HSE06 run on interstitial H near the interface of nitrided SiO2 on the polar faces of 4H-SiC, 1.2 Å into the amorphous SiO2 from interface 2, the C face, (000-1), of 4H-SiC against nitrided SiO2, bonded to 1 N at charge +1, bonded to 1 O at charge -1 (remark: one site in one model; the H stays a proton, with its electrons on the stack's own atoms; this method missed its lab check) finished: C-13 Fermi-contact coupling constant of the atom with the highest spin density, charge state 0 = 118.6 MHz